Within rev-vdW-DF2, MoPtS$_{6}$Sn in P3m1, No. 156 is found to have an average DOS within approximately ±0.2 eV of the Fermi level of 0.190 states/eV per atom.
CoO$_{6}$Pb$_{2}$Pt in R-3, No. 148 was studied in DFT (PBEsol), where its calculated band gap E$_{g}$ equals 0.00 eV.
In5N2As2Sb in R3m (-1% uniaxial strain along [0001]) was studied in SOGGA, where its average volume per atom equals 23.3 Å^3/atom.
Within LAK, Hf$_{3}$Ta$_{5}$ in P4/mmm, No. 123 is found to have an average DOS within approximately ±0.2 eV of the Fermi level of 1.327 states/eV per atom.